Crystal; Case; Method; Remark; Reverse barrier (from the adsorbed products) [eV]
bare cubic TaN(100), distorted; "etch step *NH2 + *NH → *N + NH3(g) (NH3 forming from NH2 and a neighbouring NH; once the site has reacted with 3 HCl), 1.54 nm² cell"; RPBE//r2SCAN+rVV10; "not checked against measurements; a higher saddle may lie on the way; its electronic state is in doubt; other bonds change too; the ideal slab's distortion is peculiar to this cell; the initial surface may have a lower form; the reference surface relaxed to a lower form; the saddle covers only a later part of the step; the saddle covers only part of the step"; 1.32